Simulation summary

| Crystal | Symmetry | System | Method | Remark | Result |
|---|---|---|---|---|---|
| Ba2SnPbO6 | I4/m | (100) surface, 8.9 Å film | DFT (r2SCAN) | - | average distance from each atom to its closest neighbor 2.154 Å; distance between the top and bottom atomic planes of the slab 8.315 Å; minimum distance between any two atoms 1.945 Å |
| HfZr3Ti2N6 | Amm2 | O substituting for N (site 5 of 6), 8.33% O | DFT (PBE) | - | electronic density of states near the Fermi level (within about 0.4 eV) 0.387 states/eV per atom |
| HfNbW2C3 | R3m, #160 | - | DFT (PBE) | - | cell volume per atom 12.3 A^3/atom |
| NiAs-type SnCu | P63/mmc | (11-20) surface, 8.2 Å film | DFT (r2SCAN) | doubtful: it includes the strain energy of another functional's geometry | surface energy per unit area 0.92 J/m2 |
| ordered Sc0.6In0.2Al0.2N | I4mm, #107 | C dopant on a N site (CN) (next to 4 In and 2 Sc), C doping level: 10% | DFT (PBEsol) | - | a-axis lattice constant 3.137 Å; lattice parameter c 22.59 Å; average bond length at the dopant site (6 nearest neighbors) 2.281 Å; relative change in volume per atom 1.183 % |
| Cd5HgS6 | P3m1, #156 | neutral Cd-site vacancy (VCd) (site 3 of 5), pure-element reservoirs, 36-atom supercell | DFT (PBEsol) | - | defect formation energy 3.84 eV |
| PtNi2Al3 | Cmmm, #65 | Ga dopant on an Al site (GaAl) (14-fold site), Ga doping level: 16.7% | SCAN | - | electronic density of states near the Fermi level (within about 0.4 eV) 0.371 states/eV per atom |
| ordered W0.5Mo0.5S2 | C2/m, #12 | sheet, 1L | DFT (PBE) | - | E_vac − E_CBM 4.08 eV |